{"compound": "K5AgTe3", "space_group": "P-62m", "system": "at 1 GPa", "method": "GGA-PBEsol", "a [angstrom]": 9.174, "lattice parameter c [angstrom]": 4.762, "crystal density [g/cm³]": 3.283, "⟨d_NN⟩ [angstrom]": 3.078, "shortest K–neighbor distance in the first coordination shell [angstrom]": 3.239, "largest K–ligand distance in the first coordination shell [angstrom]": 3.536}
{"compound": "ordered Sr0.5Ca0.5O", "space_group": "R-3m", "system": "under uniaxial strain of -2.4% in the [0001] direction", "method": "GGA-PBE", "a [angstrom]": 3.564, "lattice parameter c [angstrom]": 16.99, "crystal density [g/cm³]": 4.257, "⟨d_NN⟩ [angstrom]": 2.476, "shortest Ca–neighbor distance in the first coordination shell [angstrom]": 2.453, "largest Ca–ligand distance in the first coordination shell [angstrom]": 2.453}